Simulation summary

[r²SCAN+U] Cr₂B₃O₈ in I2₁2₁2₁: calculated minimum direct band gap = 0.57 eV